- RhSiAs [Pmn21]: r2SCAN+rVV10 calculated band gap 0.00 eV
- Hf1 O3 Sr1 [R-3], start: r²SCAN: GW (G0W0 from r2SCAN) calculated band gap 6.69 eV [measured: Hf1 O3 Sr1 (cubic perovskite, Pm-3m): band gap = 6.1 eV]
- Hg3 Na4 O4 [P4/mmm]: HSE06 calculated band gap 0.90 eV
- LuAgCu4S4 [P2/c]: HSE06 calculated band gap 1.77 eV
- Fe6 Sc2 Y1 [I41/amd]: r2SCAN calculated band gap 0.00 eV
- Ga1 La3 P2 Pd3 [P63/mmc]: r2SCAN calculated band gap 0.00 eV
- Al1 Cs2 H3 [Cmcm]: HSEsol calculated band gap 1.30 eV
- F3 O1 Ta1 [P-4]: HSE06 calculated band gap 6.28 eV
- Cl3 Cs1 I1 Li3 [P-62c]: PBE calculated band gap 4.19 eV
- Se2 Sn1 [R-3m]: r2SCAN+rVV10 calculated band gap 0.55 eV [measured: Se2 Sn1 (P-3m1): band gap = 1.02 eV]
- Se3 Zr1 [P21/m]: HSE06+D3 calculated band gap 0.68 eV [measured: optical gap = 1.2 eV (Se3 Zr1 type, optical absorption)]
- Cu2 La1 O4 Sr1 [I-42m]: PBE calculated band gap 0.00 eV
- In2 O5 Ti2 [C2/m]: HSE06 calculated band gap 0.81 eV
- Rb2AgCl3 [Pnma]: HSEsol calculated band gap 4.36 eV
- Hf1 Pd1 Sr1 Te3 [Cmcm]: r2SCAN+rVV10 calculated band gap 0.00 eV
- TlYZrS6 [C2/m]: r2SCAN+rVV10 calculated band gap 1.42 eV